Calculated properties

Crystal  Space group  System  Functional  Computed band gap [eV]
MoTaW2  Immm  -  DFT-LDA  0.00
SnBiAs3S7  Cm  -  HSE06 hybrid DFT  1.02
CoNaNi2O6  C2/m  -  HSE12s  3.49
AgCl3Na2  Immm  (010) surface, 11.1 Å film  DFT (PBEsol)  2.70
O3PtSTi  Cm  -  HSEsol  0.00
B4La3  Immm  (100) surface, 4.8 Å film  HSE06 hybrid DFT  0.00
ordered Ca5N2Se0.5S1.5  P1  -  r2SCAN meta-GGA  1.81
AgHgRbTe2  C2/m  (100) surface, 13.7 Å film  r2SCAN meta-GGA  0.63
LaCoNiP2  I-4m2  -  HSE06 hybrid DFT  0.00
Ta2TiW8  C2/m  (001) surface, 13.7 Å film  HSE06 hybrid DFT  0.00
ordered NaTa0.5Nb0.5O3  R3  -  TASK  3.76
Pt2SSe2Te  P21  sheet, 4 layers  HSE06 hybrid DFT  0.95
1T-tantalum disulphide  -  -  HSE06+D3(BJ)  0.00
Pd8SbTe2  C2/m  (100) surface, 21.4 Å film  optPBE-vdW  0.00
Cd2HfMg  P4/mmm  -  HSE06 hybrid DFT  0.00
Co2PtSi2  -  slab model of the (100) surface, about 13 Å thick (on the ordered crystal's own axes), with Ni for the outermost Co  HSE06 hybrid DFT  0.00